compound, system, functional, remark, result
non-crystalline In–Ga–Zn oxide with [In]:[Ga]:[Zn] = 2:3:1, "In atom (with a share of the trapped electrons; neighbours O at 2.08, 2.22, 2.25 and 2.56 Å; nearest metal Ga at 2.68 Å; 5.34 Å from the defect) at interstitial H (charge -1; as a hydroxyl; nearest metals Ga at 2.6 Å, Ga at 2.6 Å, Ga at 2.8 Å, Ga at 3.4 Å and Zn at 3.4 Å)", r²SCAN, "such values missed their lab check, which had only other elements; a learned potential made the glass; it may ionize in a larger cell; metals trap two of the electrons, and in HSE06 such forms are almost never as stable as charge +1", quadrupole coupling C_Q of ¹¹⁵In -328 MHz; field-gradient asymmetry η 0.62
amorphous In-Zn oxide (In:Zn = 2:1), "In atom (bonded to 4 O; to 5 O without the defect; 2.29 Å from the defect) at an O vacancy holding one H (charge +1; as H on metal; the missing O was bonded to 3 In and 1 Zn; nearest metals In at 1.9 Å, In at 2.3 Å, In at 2.3 Å, Zn at 2.7 Å and In at 3.3 Å)", LAK on r2SCAN geometries, "such values missed their lab check, which had only other elements; a learned potential made the glass", quadrupole coupling C_Q of ¹¹⁵In 185 MHz
amorphous In-Zn oxide (In:Zn = 5:1), "In atom (bonded to 6 O; to 7 O without the defect; 3.74 Å from the defect) at an O vacancy with one H 2.3 Å away (charge -1; as H on metal; the missing O was bonded to 1 In and 2 Zn; the metals nearest to the vacant site are Zn at 1.5 Å, Zn at 1.6 Å, In at 1.8 Å, In at 3.0 Å and In at 3.7 Å)", r²SCAN, "such values missed their lab check, which had only other elements; a learned potential made the glass; it may ionize in a larger cell; metals trap two of the electrons, and in HSE06 such forms are almost never as stable as charge +1", quadrupole coupling C_Q of ¹¹⁵In 231 MHz; field-gradient asymmetry η 0.78
non-crystalline In–Ga–Zn oxide with [In]:[Ga]:[Zn] = 4:2:3, "In atom (bonded to 5 O; to 6 O without the defect; 2.75 Å from the defect) at an O vacancy holding one H (charge -1; as H on metal; the missing O was bonded to 3 In and 1 Zn; nearest metals In at 2.0 Å, In at 2.0 Å, Zn at 2.3 Å, In at 2.7 Å and Zn at 3.2 Å)", r²SCAN, "such values missed their lab check, which had only other elements; a learned potential made the glass; it may ionize in a larger cell; metals trap two of the electrons, and in HSE06 such forms are almost never as stable as charge +1", quadrupole coupling C_Q of ¹¹⁵In -159 MHz; field-gradient asymmetry η 0.16
amorphous In-Ga-Zn oxide (In:Ga:Zn = 10:1:1), "In atom (bonded to 5 O; to 6 O without the defect; 2.77 Å from the defect) at an O vacancy (charge +2; the missing O was bonded to 3 In and 1 Ga; nearest metals Ga at 2.2 Å, In at 2.3 Å, In at 2.8 Å and Ga at 3.9 Å)", LAK on r2SCAN geometries, "such values missed their lab check, which had only other elements; a learned potential made the glass; includes a lasting rearrangement of the glass", quadrupole coupling C_Q of ¹¹⁵In -269 MHz
non-crystalline In–Ga–Zn oxide with [In]:[Ga]:[Zn] = 2:1:2, "In atom (bonded to 5 O; 2.78 Å from the defect) at an O vacancy holding one H (charge +1; as H on metal; the missing O was bonded to 1 In and 3 Zn; nearest metals Zn at 1.9 Å, Zn at 2.3 Å, Zn at 2.5 Å, In at 2.8 Å and Zn at 3.8 Å)", HSE06 on r2SCAN geometries, "such values missed their lab check, which had only other elements; a learned potential made the glass; the sign means little, as η is near 1", quadrupole coupling C_Q of ¹¹⁵In 349 MHz
amorphous In-Ga-Zn oxide (In:Ga:Zn = 3:1:2), "In atom (bonded to 5 O and 1 H; to 6 O without the defect; 1.97 Å from the defect) at an O vacancy holding one H (charge +1; as H on metal; the missing O was bonded to 3 In and 1 Ga; nearest metals Ga at 1.9 Å, In at 2.2 Å, In at 2.3 Å, In at 2.7 Å and Zn at 3.0 Å)", r²SCAN, "such values missed their lab check, which had only other elements; a learned potential made the glass", quadrupole coupling C_Q of ¹¹⁵In 218 MHz; field-gradient asymmetry η 0.28
In-Ga-O in the amorphous phase (In:Ga at. ratio 3:1), "In atom (bonded to 5 O at 2.07 to 2.26 Å) (the higher in coupling of 2 such), defect-free, quenched sample 8", HSE06 on r2SCAN geometries, "such values missed their lab check, which had only other elements; a learned potential made the glass", quadrupole coupling C_Q of ¹¹⁵In 209 MHz
amorphous In-Ga oxide (In:Ga = 1:2), "In atom (bonded to 5 O; to 6 O without the defect; 2.06 Å from the defect) at an O vacancy (charge +2; the missing O was bonded to 1 In and 2 Ga; nearest metals Ga at 1.8 Å, In at 2.1 Å, Ga at 2.6 Å, Ga at 3.2 Å and In at 3.3 Å)", HSE06 on r2SCAN geometries, "such values missed their lab check, which had only other elements; a learned potential made the glass; includes a lasting rearrangement of the glass", quadrupole coupling C_Q of ¹¹⁵In -282 MHz
In2O3 in the amorphous phase, "In atom (bonded to 5 O; 3.15 Å from the defect) at interstitial H (charge -1; as H on metal; nearest metals In at 2.1 Å, In at 2.2 Å, In at 2.4 Å, In at 2.5 Å and In at 3.2 Å)", HSE06 on r2SCAN geometries, "such values missed their lab check, which had only other elements; a learned potential made the glass; usually not the lowest form at this charge; includes a lasting rearrangement of the glass", quadrupole coupling C_Q of ¹¹⁵In 111 MHz
non-crystalline In–Ga–Zn oxide with [In]:[Ga]:[Zn] = 3:2:1, "In atom (bonded to 6 O; 3.47 Å from the defect) at interstitial H (charge -1; as H on metal; nearest metals In at 1.8 Å, In at 2.2 Å, Zn at 2.8 Å, In at 3.2 Å and Ga at 3.4 Å)", LAK on r2SCAN geometries, "such values missed their lab check, which had only other elements; a learned potential made the glass; usually not the lowest form at this charge", quadrupole coupling C_Q of ¹¹⁵In 249 MHz
In-Ga-O in the amorphous phase (In:Ga at. ratio 2:1), "In atom (bonded to 5 O; 3.33 Å from the defect) at an O vacancy holding one H (charge +1; as H on metal; the missing O was bonded to 2 In and 1 Ga; nearest metals Ga at 1.9 Å, In at 2.1 Å, In at 2.7 Å, In at 3.3 Å and In at 3.5 Å)", LAK on r2SCAN geometries, "such values missed their lab check, which had only other elements; a learned potential made the glass", quadrupole coupling C_Q of ¹¹⁵In 142 MHz